First-principles data

At the HSE06 hybrid DFT level, Sc3YC3 (P213) shows a calculated direct band gap of 1.16 eV and a calculated Eg (with SOC) of 1.15 eV.
According to HSE06 hybrid DFT, TiFeLaBaO6 (Pma2) has a calculated direct band gap of 3.55 eV, a volumetric mass density of 6.41 g/cc and a ΔE vs. competing phases of 9 meV per atom.
At the HSE06 hybrid DFT level, Nd4TeSe5 (P21/m) (remark: 4f levels left out) shows a calculated direct band gap of 0.78 eV.
At the HSE06 hybrid DFT level, FeWSi (F-43m) shows a calculated direct band gap of 1.44 eV and a calculated Eg (with SOC) of 0.58 eV.